HSE06 predicts that the (110) surface of SrPbSe2 [P4/mmm] (12.3 Å film) has a computed electronic band gap of 1.83 eV.

HSE06 gives Sr4RuO6 [R-3c] a computed electronic band gap of 1.57 eV.

PBEsol gives ZnInSn [F-43m] a computed electronic band gap of 0.00 eV.

HSE12s predicts that a sheet of Ta5Te2 [I4/mmm] (1 layer) has a computed electronic band gap of 0.00 eV.

HSE06 predicts that Hf2VCN2(11-20) surface [P3m1] (slab thickness = 4.7 Å) has a computed electronic band gap of 0.00 eV.

HSE06 gives a (010) film of Hf3Pt2PdZnIn2 (about 13 Å thick ({10-10} on the underlying hexagonal axes), with Al for the outermost In) a computed electronic band gap of 0.00 eV.

r2SCAN predicts that Sc4HfAl2(0001) surface [R-3m] (slab thickness = 21.8 Å) has a computed electronic band gap of 0.00 eV.

HSEsol predicts that the (110) surface of Mg4La2PtAg [Amm2] (3.9 Å film) has a computed electronic band gap of 0.00 eV.

HISS+SOC gives Tl4ZrTe4(110) surface [C2/m] (slab thickness = 12.1 Å) a computed electronic band gap of 1.39 eV.

HSE06 predicts that Ta2PdAl3(10-10) surface [P63/mmc] (slab thickness = 4.5 Å) has a computed electronic band gap of 0.00 eV.

r2SCAN predicts that the (11-20) surface of PtPd [P-6m2] (12.2 Å film) has a computed electronic band gap of 0.00 eV.

r2SCAN predicts that TaV4Si [Cmmm] has a computed electronic band gap of 0.00 eV.